Simulation summary

When a tellurium-on-antimony substitution (site 2 of 2) in ordered Ga0.5Al0.5As0.75Sb0.25 [Cm, no. 8] (1 in 6) is calculated with HSE (remark: doubtful), the calculated largest energy gap near the Fermi level is 0.868 eV.